Simulation summary

compound; symmetry; case; functional; (+1/−1) defect level above the top of the valence band [eV]; (+1/−1) defect level below the bottom of the conduction band [eV]
K₂AgSb₃O₉; Pn3̄, no. 201; antimony vacancy; r²SCAN with HSE06 band edges; 0.74; 2.17